| formula | space group | case | method | energy in BEEF-vdW above the mixture of its competing phases [meV per atom] |
|---|---|---|---|---|
| Ni<sub>2</sub>BaGe | Pmmn, No. 59 | compare: mixture | BEEF-vdW against the same mixture relaxed again | -11 |